At the DFT-HSE06 level, nitrogen at an interstitial site in cubic La2O3 (chemical potentials referenced to the elemental phases) (remark: a lower state may be missing; not checked against measurements) shows a defect formation energy E^f for a mid-gap Fermi level of 3.32 eV, a most stable charge state with the Fermi level at midgap of 0.00 e, a formation energy at the VBM for charge state +3 of -1.79 eV, a formation energy at the VBM for charge state +2 of -0.78 eV, a formation energy at the VBM for charge state 0 of 3.32 eV and a formation energy at the VBM for charge state -1 of 5.98 eV.

According to rev-vdW-DF2 with HSE06 band edges, a rhodium dopant on a titanium site in Pb2ZrTiO6 (R3m, #160) (chemical potentials referenced to the elemental phases) (remark: not checked against measurements) has a defect formation energy E^f for a mid-gap Fermi level of 7.11 eV and a most stable charge state with the Fermi level at midgap of -1 e.

At the r²SCAN with HSE06 band edges level, an iridium dopant on a silicon site in Si2CN4 (Aea2, #41) (chemical potentials referenced to the elemental phases) (remark: not checked against measurements) shows a defect formation energy E^f for a mid-gap Fermi level of 7.25 eV and a most stable charge state with the Fermi level at midgap of -1 e.

According to rev-vdW-DF2 with HSE06 band edges, a niobium dopant on a boron site in Al7BN8 (Cm, #8) (ordered structure, atoms exchanged with the bulk elements) (remark: not converged with the cell's size; not checked against measurements) has a defect formation energy E^f for a mid-gap Fermi level of 0.49 eV and a most stable charge state with the Fermi level at midgap of 2 e.

According to DFT-HSE06, a rhodium dopant on a zirconium site in ordered Hf0.5Zr0.5O2 (Cmmm, #65) (chemical potentials referenced to the elemental phases) (remark: a hybrid suits this metal reservoir poorly; not checked against measurements) has a defect formation energy E^f for a mid-gap Fermi level of 8.23 eV, a most stable charge state with the Fermi level at midgap of -1 e, a formation energy at the VBM for charge state +2 of 7.94 eV, a formation energy at the VBM for charge state +1 of 8.23 eV, a formation energy at the VBM for charge state 0 of 9.19 eV and a formation energy at the VBM for charge state -1 of 10.91 eV.

At the rev-vdW-DF2 with HSE06 band edges level, nickel at an interstitial site in ordered GeSe0.25S0.75 (P-1, #2) (ordered structure, atoms exchanged with the bulk elements) (remark: a lower state may be missing; not checked against measurements) shows a defect formation energy E^f for a mid-gap Fermi level of 0.56 eV and a most stable charge state with the Fermi level at midgap of 0.00 e.

According to rev-vdW-DF2 with HSE06 band edges, a calcium dopant on an antimony site in BiSbTe3 (P2/m, #10) (ordered structure, atoms exchanged with the bulk elements) (remark: an unsure finite-size correction; not checked against measurements) has a defect formation energy E^f for a mid-gap Fermi level of -2.83 eV and a most stable charge state with the Fermi level at midgap of -1 e.

According to DFT-HSE06, a tantalum dopant on an aluminum site in ordered In0.5Al0.5P (P-4m2, #115) (chemical potentials referenced to the elemental phases) (remark: a hybrid suits this metal reservoir poorly; not checked against measurements) has a defect formation energy E^f for a mid-gap Fermi level of 2.32 eV, a most stable charge state with the Fermi level at midgap of 0.00 e, a formation energy at the VBM for charge state +2 of 0.72 eV, a formation energy at the VBM for charge state +1 of 1.22 eV, a formation energy at the VBM for charge state 0 of 2.32 eV and a formation energy at the VBM for charge state -1 of 4.51 eV.

At the r²SCAN+rVV10 with HSE06 band edges level, platinum at an interstitial site in ordered AlSb0.75As0.25 (P-43m, #215) (ordered structure, atoms exchanged with the bulk elements) (remark: a lower state may be missing; not checked against measurements) shows a defect formation energy E^f for a mid-gap Fermi level of 0.72 eV and a most stable charge state with the Fermi level at midgap of 0.00 e.

According to r²SCAN with HSE06 band edges, a barium dopant on an aluminum site in ordered Ga0.75Al0.25P (P-43m, #215) (ordered structure, atoms exchanged with the bulk elements) (remark: not converged with the cell's size; not checked against measurements) has a defect formation energy E^f for a mid-gap Fermi level of 2.92 eV and a most stable charge state with the Fermi level at midgap of -1 e.

At the r²SCAN with HSE06 band edges level, interstitial Cl in Al8SbAs7 (F-43m) (an ordered alloy, with the pure elements as reservoirs) (remark: a lower state may be missing; not checked against measurements) shows a defect formation energy E^f for a mid-gap Fermi level of 1.01 eV and a most stable charge state with the Fermi level at midgap of -1 e.

At the rev-vdW-DF2 with HSE06 band edges level, palladium at an interstitial site in argutite (GeO2) (chemical potentials referenced to the elemental phases) (remark: a lower state may be missing; not checked against measurements) shows a defect formation energy E^f for a mid-gap Fermi level of 5.74 eV and a most stable charge state with the Fermi level at midgap of 2 e.

At the r²SCAN+rVV10 with HSE06 band edges level, an antimony dopant on a zinc site in ordered Mg0.5Zn0.5Se (P-4m2, #115) (ordered structure, atoms exchanged with the bulk elements) (remark: not checked against measurements) shows a defect formation energy E^f for a mid-gap Fermi level of 2.51 eV and a most stable charge state with the Fermi level at midgap of 1 e.

According to rev-vdW-DF2 with HSE06 band edges, manganese at an interstitial site in cristobalite-like GeSe2 (I-42d, #122) (chemical potentials referenced to the elemental phases) (remark: a lower state may be missing; not checked against measurements) has a defect formation energy E^f for a mid-gap Fermi level of 0.31 eV and a most stable charge state with the Fermi level at midgap of 1 e.

According to DFT-HSE06, B on O's site in HfO2 (P42/nmc) (with the pure elements as reservoirs) (remark: an unsure finite-size correction; not checked against measurements) has a defect formation energy E^f for a mid-gap Fermi level of 1.07 eV.

According to DFT-HSE06, a silicon dopant on an arsenic site in ordered AlSb0.5As0.5 (P-4m2, #115) (ordered structure, atoms exchanged with the bulk elements) (remark: not checked against measurements) has a defect formation energy E^f for a mid-gap Fermi level of 1.73 eV, a most stable charge state with the Fermi level at midgap of -1 e, a formation energy at the VBM for charge state 0 of 2.21 eV and a formation energy at the VBM for charge state -1 of 2.40 eV.

According to r²SCAN with HSE06 band edges, Pt on Al's site in InAl3P4 (P-43m) (an ordered alloy, in the growth that favours it most, with chemical potentials relative to the elements of -1.34 eV for Pt and -0.98 eV for Al) (remark: not checked against measurements) has a defect formation energy E^f for a mid-gap Fermi level of 2.77 eV.

According to rev-vdW-DF2 with HSE06 band edges, a molybdenum dopant on an aluminum site in luzonite Ga0.75Al0.25As (ordered structure, atoms exchanged with the bulk elements) (remark: not checked against measurements) has a defect formation energy E^f for a mid-gap Fermi level of 3.25 eV and a most stable charge state with the Fermi level at midgap of 0.00 e.

According to rev-vdW-DF2 with HSE06 band edges, Pd on Mo's site in 2H-MoSe2 (P63/mmc) (with the pure elements as reservoirs) (remark: not checked against measurements) has a defect formation energy E^f for a mid-gap Fermi level of 3.83 eV and a most stable charge state with the Fermi level at midgap of 0.00 e.

According to r²SCAN+rVV10 with HSE06 band edges, sodium at an interstitial site in rhombohedral Bi2Se3 (R-3m, #166) (chemical potentials referenced to the elemental phases) (remark: a lower state may be missing; not checked against measurements) has a defect formation energy E^f for a mid-gap Fermi level of -1.72 eV and a most stable charge state with the Fermi level at midgap of 1 e.

At the DFT-HSE06 level, a molybdenum dopant on an aluminum site in zinc-blende AlAs (chemical potentials referenced to the elemental phases) (remark: a hybrid suits this metal reservoir poorly; not checked against measurements) shows a defect formation energy E^f for a mid-gap Fermi level of 3.14 eV, a most stable charge state with the Fermi level at midgap of 1 e, a formation energy at the VBM for charge state +1 of 2.09 eV and a formation energy at the VBM for charge state 0 of 3.23 eV.

According to rev-vdW-DF2 with HSE06 band edges, palladium at an interstitial site in ordered Mg0.5Zn0.5O (Pmc21, #26) (ordered structure, atoms exchanged with the bulk elements) (remark: a lower state may be missing; not checked against measurements) has a defect formation energy E^f for a mid-gap Fermi level of 4.16 eV and a most stable charge state with the Fermi level at midgap of 0.00 e.

According to r²SCAN+rVV10 with HSE06 band edges, an iridium dopant on a cadmium site in ordered Mg0.75Cd0.25Te (P-43m, #215) (ordered structure, atoms exchanged with the bulk elements) (remark: not checked against measurements) has a defect formation energy E^f for a mid-gap Fermi level of 3.43 eV and a most stable charge state with the Fermi level at midgap of 0.00 e.

At the r²SCAN+rVV10 with HSE06 band edges level, K on As's site in alpha-As2Te3 (C2/m) (on the 4i site with 3 Te neighbours at a mean 2.67 Å, with the pure elements as reservoirs) (remark: a lower state may be missing; not checked against measurements) shows a defect formation energy E^f for a mid-gap Fermi level of -1.17 eV and a most stable charge state with the Fermi level at midgap of -2 e.